First-principles data

Within MACE-MPA-0 (machine-learned potential), ScInGa2O6 (R3) (R3 order with 100% unlike pairs) is found to have an E_rel (reference: R3 ordering, 54% unlike pairs) of -11.35 meV per atom.

Within r²SCAN0, ordered ScIn0.5Al0.5O3 (R3) (46% unlike-species pairs, R3 ordering) (remark: doubtful: it includes the strain energy of another functional's geometry) is found to have an E_rel (reference: R3 ordering, 54% unlike pairs) of 7.951 meV per atom.